First-principles data

trigonal Mg₂SnBr₆ [P3̄1m, #162] by HSE → calculated E_g (monolayer) 3.88 eV
trigonal Pu₃TeBr₇ [P3m1, #156] by HSE → calculated E_g (monolayer) 2.76 eV
SnGeS4 [C2/m] by HSE → calculated E_g (monolayer) 1.82 eV
rhombohedral sodium hexachloroplumbate [R3̄, #148] by HSE → calculated E_g (monolayer) 3.32 eV
monoclinic NaPbBiO₃ [P2₁/m, #11] by HSE → calculated E_g (monolayer) 3.49 eV
monoclinic Rb₂CeBr₈ [C2/m, #12] by HSE → calculated E_g (monolayer) 2.61 eV
NaZn2(SO3)2(OH)·H2O [P-1] by HSE → calculated E_g (monolayer) 5.56 eV
C15H10AgN5O4 [P21] by HSE → calculated E_g (monolayer) 3.30 eV
orthorhombic MnGaSn₂S₅ [Cmc2₁, #36] by HSE → calculated E_g (monolayer) 1.29 eV
triclinic ScPSe₂S₂ [P1̄, #2] by HSE → calculated E_g (monolayer) 2.44 eV
monoclinic C₁₂H₈CuN₄O₂ [P2₁, #4] by HSE → calculated E_g (monolayer) 3.34 eV
monoclinic ThTeSeI₂ [C2/m, #12] by r2SCAN+rVV10 → calculated E_g (monolayer) 1.83 eV, calculated minimum direct band gap of the monolayer 1.87 eV, calculated monolayer bandgap with SOC 1.75 eV
monoclinic Mn₂ZrF₈·6H₂O [C2/c, #15] by r2SCAN+U+rVV10 → calculated E_g (monolayer) 4.51 eV, calculated minimum direct band gap of the monolayer 4.52 eV
monoclinic As₃SeI₇ [Cm, #8] by r2SCAN+rVV10 → calculated E_g (monolayer) 1.80 eV, calculated minimum direct band gap of the monolayer 1.82 eV, calculated monolayer bandgap with SOC 1.59 eV
trigonal Bi₃SeCl₇ [P3m1, #156] by HSE → calculated E_g (monolayer) 3.29 eV
rhombohedral Mn₃PtO₈ [R3̄m, #166] by HSE → calculated E_g (monolayer) 3.04 eV
monoclinic ZrTeSeS [P2₁/m, #11] by HSE → calculated E_g (monolayer) 0.49 eV
triclinic thallium carbodiimide [P1̄, #2] by HSE → calculated E_g (monolayer) 2.75 eV
triclinic KIn₂TaCl₈ [P1̄, #2] by HSE → calculated E_g (monolayer) 1.73 eV
triclinic C₆H₅Cl₃KNO₅Ru [P1̄, #2] by HSE → calculated E_g (monolayer) 3.32 eV
tetragonal Bi₂O₂BrCl [P4mm, #99] by HSE → calculated E_g (monolayer) 3.52 eV
trigonal Ca₂GeBr₆ [P3̄1m, #162] by HSE → calculated E_g (monolayer) 4.61 eV
monoclinic CuTe₂Cl [P2₁/c, #14] by HSE → calculated E_g (monolayer) 1.87 eV
monoclinic Ba₆PtP₂ [C2/m, #12] by r2SCAN+rVV10 → calculated E_g (monolayer) 0.00 eV